Calculated properties

formula  space group  case  functional  remark  result
orthorhombic Mg2FeO4  Cmmm, No. 65  -  r2SCAN+U  without scattering by spins  r2SCAN+U phonon thermal conductivity in the a direction at 300 K from Boltzmann transport theory 16.36 W/m·K; lattice thermal conductivity along the b axis at 300 K (BTE, r2SCAN+U) 14.63 W/m·K; lattice thermal conductivity along the c axis at 300 K (BTE, r2SCAN+U) 40.10 W/m·K; lattice thermal conductivity along the most conductive direction at 300 K (BTE, r2SCAN+U) 40.10 W/m·K; r2SCAN+U BTE mean phonon thermal conductivity at 300 K neglecting phonon-isotope scattering 24.59 W/m·K
trigonal TiCrAs2 (01-12)  P-3m1, No. 164  -  r2SCAN meta-GGA  -  E_surf 1.19 J m-2
rhombohedral CsInI2  R-3m, No. 166  temperature: 600, bands: hse06, carriers: electrons, doping: 19  AMSET without the carriers' screening of phonons (r2SCAN's bands fitted to HSE06's, with spin-orbit coupling)  -  n-type carrier mobility at 600 K computed with AMSET 4 cm²/(V s); electron mobility μ_e at 600 K along the second-highest-mobility axis (AMSET) 6 cm²/(V s); relative contribution of polar optical phonons to electron scattering in the pure crystal at 600 K 98 %; electron POP scattering rate at 600 K (undoped crystal) 757.5 per ps; AMSET-calculated mobility at 600 K for an electron concentration of 10¹⁹ cm⁻³ 4 cm²/(V s); σ (AMSET, n_e = 10¹⁹ cm⁻³, T = 600 K) 7 S/cm
Ge(SO4)2  C2/c  -  DD-RSH-CAM with spin-orbit coupling  -  calculated excess of the smallest direct bandgap over the fundamental bandgap at the DD-RSH-CAM level 0.06 eV
monoclinic vanadium(IV) telluride  C2/m, No. 12  -  r2SCAN+rVV10, for the best-conducting or the mean polarisation  above a zero of ε1 at 0.77 eV that is too damped to count  lowest plasmon energy for the most conductive or the average polarisation 18.01 eV
tetragonal Ta2MnB2  P4/mbm, No. 127  -  r2SCAN meta-GGA  -  volume per atom 11.2 Å^3/atom
tetragonal SrPd2Si2  I4/mmm, No. 139  -  r2SCAN meta-GGA  -  magnetization M 0.00 Bohr magnetons per atom
rhombohedral PbSnSe2  R-3m, No. 166  -  r2SCAN+rVV10  -  α_V/3 at 300 K (r2SCAN, full QHA) 37.8 ppm/°C; proportion of the positive part of the thermal expansion coefficient α at 300 K cancelled by phonons with Grüneisen parameter γ < 0, from the r2SCAN functional 0.00 %; Eα² at 300 K (Young's modulus E, mean linear CTE α from dispersion-corrected r2SCAN) 55.0 J/(m³ K²)
orthorhombic NbCuAl  Amm2, No. 38  -  r2SCAN meta-GGA  -  magnetization M 0.00 Bohr magnetons per atom
tetragonal MnPd4 (001)  I4/m, No. 87  -  r2SCAN meta-GGA  -  WF 4.74 eV
monoclinic Na2MgGeO4  Pc, No. 7  -  G₀W₀@r2SCAN  -  G0W0 Fermi surface complexity factor for holes 1.2; G₀W₀ quasiparticle hole mass in the direction of smallest mass 3.84 m₀; G₀W₀ quasiparticle hole mass in the direction of largest mass 11.07 m₀; assured N_v*K* for holes from single-shot GW 1.2; assured hole DOS mass m_dh from single-shot GW 5.22 m₀
LaZnGa3  I4mm  (100) surface  r2SCAN meta-GGA  -  WF 3.93 eV
Ca3Ga2N4  C2/c  -  HSE06 hybrid DFT  -  magnetization M 0.00 Bohr magnetons per atom
hexagonal Mg2Cu3Ge  P6_3/mmc, No. 194  -  r2SCAN, from the Fermi surface  -  mean plasma frequency 5.22 eV
half-Heusler TaFeSb  F-43m, No. 216  -  r2SCAN meta-GGA  -  E_f -0.19 eV atom⁻¹
Li3YIn4  R-3m  (10-11) surface  r2SCAN+rVV10  perhaps lowered by a distortion  E_surf 0.91 J m-2